First-principles data

| compound | system | functional | remark | result |
|---|---|---|---|---|
| reaction Ti(N(CH3)2)2(NH3)* → Ti(N(CH3)2)2* + NH3* on N/Ti-terminated TiN(100) | - | RPBE//rev-vdW-DF2 | this method puts whole depositions too far uphill | reaction energy (each species adsorbed separately) -0.01 eV |
| H-transfer step from adsorbed CH₃N(C)CH₃ to the Co(0001) surface, CH₃N(C)CH₃* → CH₃N(C)CH₂* + H* | - | harmonic transition-state theory on RPBE//rev-vdW-DF2 | - | log10 of the forward rate constant in s⁻¹ (200 °C) -3.9; log10 of the forward rate constant in s⁻¹ (300 °C) -1.2; log10 of the forward rate constant in s⁻¹ (400 °C) 0.7; log10 of the backward rate constant in s⁻¹ (300 °C, per site at unit coverages) 7.2 |
| amorphous WO3 with 4.1 OH per nm² (a model of tungsten's native oxide) | reaction MoCl5 → MoCl4* + Cl* at a full inhibitor layer of butanethiol (bound by BuSH + OH* → C4H9S* + H2O; 4.1 per nm²), less one molecule per cell,, 1.46 nm² cell, gas at 10 Pa | transition-state theory on r2SCAN+rVV10 | not checked against measurements; from a constrained structure, not a true saddle; one patch of a glass that a learned potential made; with estimated vibrations | log10 of the prefactor of the reaction from the adsorbed state in s⁻¹ (400 °C) 13.2; log10 of the rate constant of the reaction from the adsorbed state in s⁻¹ (400 °C) 1.6 |
| gaseous ReO3Br | - | PBE0-D3(BJ) | - | Re-O distance (centre to ligand) 1.686 Å; Re-Br distance (centre to ligand) 2.369 Å; intrinsic atomic orbital charge on the central Re 1.91 e; Bader charge on the central Re 2.72 e |